Simulation summary

* Mg3CdTe4 in P-4m2, Cd vacancy: r²SCAN+rVV10 with HSE06 band edges (remark: further charges may be stable) 300 K emission peak width (FWHM) for capture of a CBM electron by the -1 charge state 0.35 eV
* YSnF₇ in #14, Sn on the Y site: r²SCAN with HSE06 band edges free-to-bound emission linewidth at 300 K (hole capture in charge state 0) 0.83 eV
* Dy2ZnS4 in Pnma, Mg on Dy's site, site 4a at 0 0 0: r²SCAN with HSE06 band edges 300 K emission peak width (FWHM) for capture of a CBM electron by the 0 charge state 0.46 eV
* CuAu-ordered copper aluminum sulfide, Al on the Cu site: r²SCAN with HSE06 band edges (remark: further charges may be stable) free-to-bound emission linewidth at 300 K (hole capture in charge state 0) 0.54 eV
* bixbyite yttrium(III) oxide, As substituting for Y, site 8a at 0 0 0: r²SCAN with HSE06 band edges free-to-bound emission linewidth at 300 K (hole capture in charge state -2) 0.63 eV
* CaFe2O4-type strontium yttrate, Y on the Sr site: DD-RSH-CAM (remark: further charges may be stable) free-to-bound emission linewidth at 300 K (hole capture in charge state 0) 0.70 eV
* Sr2NdTaO6 in P21/c, Sr on Nd's site: r²SCAN with HSE06 band edges 300 K emission peak width (FWHM) for capture of a CBM electron by the 0 charge state 0.71 eV
* Al₄GeO₈ in #12, Al on the Ge site: r²SCAN with HSE06 band edges (remark: further charges may be stable) 300 K emission peak width (FWHM) for capture of a CBM electron by the 0 charge state 0.81 eV